DFT-PBEsol gives CdPb2S2Se (space group #139) a calculated band gap E_g of 0.00 eV.
DFT-HSE06 predicts that GaIr2YCa (space group #44) (under +1.5% shear between [001] and [100]) has a calculated band gap E_g of 0.00 eV.
HSEsol predicts that GaTi2Ge3 (space group #38) ((001)-plane biaxial strain: +2.4%) has a calculated band gap E_g of 0.00 eV.
DFT-HSE06 predicts that PbBaTe2 (space group #160) has a calculated band gap E_g of 1.94 eV.
HISS predicts that Zn6Cu (space group #225) has a calculated band gap E_g of 0.00 eV.
DFT-HSE06 predicts that MgCdGe2As4 (space group I-4) (+2% uniaxial strain along [100]) has a calculated band gap E_g of 0.95 eV.
TASK predicts that CdRbCl3 (space group #194) ((10-10)-plane biaxial strain: -1.5%) has a calculated band gap E_g of 5.65 eV.
DD-r2SCANH predicts that BiSeI (space group #36) has a calculated band gap E_g of 2.25 eV. As measured, BiSeI (Pnma) has an optical gap of 1.3 eV (light polarised E parallel to c).